Simulation summary

We ran r²SCAN on the (100) surface of Pd2In3 (space group P4/mbm) (10.9 Å film) and found that its density of states N(E) averaged over approximately EF ± 0.2 eV is 0.414 states/eV per atom.

When the (100) surface of Zn4Ga5Al2 (space group C2/m) (10.4 Å film) is calculated with N12, the density of states N(E) averaged over approximately EF ± 0.2 eV is 0.336 states/eV per atom.

When tetragonal Ti2Pt2In (space group No. 127) is calculated with vdW-DF-C09, the density of states N(E) averaged over approximately EF ± 0.2 eV is 0.678 states/eV per atom.

When monoclinic VSCl (space group No. 12) is calculated with LDA, the density of states N(E) averaged over approximately EF ± 0.2 eV is 0.678 states/eV per atom.

We ran PBEsol on a (110)-oriented film of Ag3CuAl2 (about 9 Å thick (on the ordered crystal's own axes), with Au for the outermost Ag) (remark: doubtful) and found that its density of states N(E) averaged over approximately EF ± 0.2 eV is 0.296 states/eV per atom.

When a tetragonal TaSiP(100) slab (space group No. 129) (10.2 Å film) is calculated with LDA, the density of states N(E) averaged over approximately EF ± 0.2 eV is 0.350 states/eV per atom.

We ran LDA on rhombohedral Co3Ga2Al2 (space group No. 166) and found that its density of states N(E) averaged over approximately EF ± 0.2 eV is 0.703 states/eV per atom.

When tetragonal VPd3Cu2 (space group No. 123) is calculated with HSE06, the density of states N(E) averaged over approximately EF ± 0.2 eV is 0.547 states/eV per atom.

We ran r2SCAN+rVV10 on an orthorhombic CaNi2P4(100) slab (space group No. 70) (5.1 Å film) and found that its density of states N(E) averaged over approximately EF ± 0.2 eV is 0.507 states/eV per atom.

When a (110)-oriented film of PtGe2 (about 11 Å thick) is calculated with HSE06, the density of states N(E) averaged over approximately EF ± 0.2 eV is 0.277 states/eV per atom.

When a rhombohedral Sc2SiSe(11-20) slab (space group No. 166) (7.6 Å film) is calculated with vdW-DF2, the density of states N(E) averaged over approximately EF ± 0.2 eV is 0.389 states/eV per atom.

We ran HSE06 on a cubic Ni8N(111) slab (space group No. 225) (12.3 Å film) (remark: doubtful: the cells may be in different spin or electronic states, so their differences needn't come from the stated change) and found that its density of states N(E) averaged over approximately EF ± 0.2 eV is 0.151 states/eV per atom and its spin polarization near the Fermi level is -18.16 %.

We ran HSE06 on the (010) surface of HfTi3Ga2 (space group Pmc21) (8.3 Å film) and found that its density of states N(E) averaged over approximately EF ± 0.2 eV is 0.929 states/eV per atom.

We ran SOGGA on a rhombohedral Pd2CuSn4(0001) slab (space group No. 166) (9.0 Å film) and found that its density of states N(E) averaged over approximately EF ± 0.2 eV is 0.628 states/eV per atom.

When a (110)-oriented film of WTiO4 (about 7 Å thick ({100} on the underlying tetragonal axes), with Te for the outermost O) is calculated with r²SCAN, the density of states N(E) averaged over approximately EF ± 0.2 eV is 0.250 states/eV per atom.

We ran LDA on ScIrBi (space group F-43m) and found that its density of states N(E) averaged over approximately EF ± 0.2 eV is 0.859 states/eV per atom and its average electron speed at the Fermi level is 3.856 10⁵ m/s.

We ran LDA on cubic Mn2FeGa (space group No. 225) and found that its density of states N(E) averaged over approximately EF ± 0.2 eV is 0.793 states/eV per atom, its average electron speed at the Fermi level is 1.928 10⁵ m/s, its spin polarization near the Fermi level is 45.84 % and its maximum local spin moment is 2.716 Bohr magnetons.

When a tetragonal ZrCo4Ge6(100) slab (space group No. 121) (9.2 Å film) is calculated with r²SCAN, the density of states N(E) averaged over approximately EF ± 0.2 eV is 0.593 states/eV per atom.

When an ultrathin sheet of monoclinic ordered NiSe1.5S0.5 (space group No. 12) (2 layers) is calculated with r2SCAN+rVV10, the density of states N(E) averaged over approximately EF ± 0.2 eV is 0.465 states/eV per atom.

When a (100)-oriented film of Ag4Al3 (about 11 Å thick ({211} on the underlying cubic axes), with Hg for the outermost Ag) is calculated with HSE06 (remark: doubtful), the density of states N(E) averaged over approximately EF ± 0.2 eV is 0.253 states/eV per atom.

When a tetragonal Nb5Cu(101) slab (space group No. 123) (12.4 Å film) is calculated with LDA, the density of states N(E) averaged over approximately EF ± 0.2 eV is 1.022 states/eV per atom.

When tetragonal Sc2BiO (space group No. 129) is calculated with r2SCAN+rVV10, the density of states N(E) averaged over approximately EF ± 0.2 eV is 0.433 states/eV per atom.

We ran PBEsol on cubic MnRuCoSi (space group No. 216) and found that its density of states N(E) averaged over approximately EF ± 0.2 eV is 0.540 states/eV per atom, its average electron speed at the Fermi level is 1.731 10⁵ m/s, its spin polarization near the Fermi level is 98.17 %, its Hill-averaged shear modulus GH is 109.1 GPa, its E_Hill is 286.6 GPa and its C11 is 359.6 GPa.

When a tetragonal Ta2Al(101) slab (space group No. 140) (9.9 Å film) is calculated with r²SCAN, the density of states N(E) averaged over approximately EF ± 0.2 eV is 0.780 states/eV per atom.